Crystal, Method, Remark, Harmonic free energy of adsorption at 10 Pa (200 °C) [eV], Harmonic free energy of adsorption at 10 Pa (300 °C) [eV], Harmonic free energy of adsorption at 10 Pa (400 °C) [eV]
CpH adsorbed on Ir(111), r2SCAN+rVV10//rev-vdW-DF2, the same calculation in rev-vdW-DF2 missed its lab check on binding energies, -1.43, -1.14, -0.85